crystal, system, method, remark, electric quadrupole coupling constant C_Q of the O-17 nucleus [MHz]
a-InGaZnO4 at a low density of 5.53 g/cm³, "O atom (bonded to 1 In, 1 Ga and 1 Zn; 2.65 Å from the defect) at interstitial H (charge -1; as a hydroxyl; nearest metals In at 2.5 Å, In at 2.7 Å, Ga at 2.9 Å, In at 3.0 Å and Ga at 3.0 Å)", LAK on r²SCAN geometries, "such values missed their lab check; a learned potential made the glass; it may ionize in a larger cell; metals trap two of the electrons, and in HSE06 such forms are almost never as stable as charge +1", 4.73